Simulation summary

Compound & Method & Remark & Harmonic ΔG$_{ads}$ at 200 °C, 10 Pa [eV] & Harmonic ΔG$_{ads}$ at 300 °C, 10 Pa [eV] & Harmonic ΔG$_{ads}$ at 400 °C, 10 Pa [eV] \\
\hline
CH$_{3}$CH$_{2}$CHCH$_{2}$/PtSi(011), Si-terminated, axes b < a < c & RPBE//rev-vdW-DF2 & the same calculation in rev-vdW-DF2 missed its lab check on binding energies & 0.42 & 0.70 & 0.98 \\